r2SCAN gives an interstitial B solute at the symmetric Σ5 (310) grain boundary with tilt axis [001] in CsCl-structure NiAl (solute coverage of 1.29 nm⁻²) (remark: not checked against measurements) a minimum E_seg with respect to an equivalent bulk NiAl site (negative if bound) of -3.61 eV.